Computed values

We ran LDA on BN (boron nitride) [No. 187] (+4.5% isotropic strain within the (0001) plane) and found that its lowest optical phonon at the zone centre (negative if imaginary) is 61.30 cm⁻¹.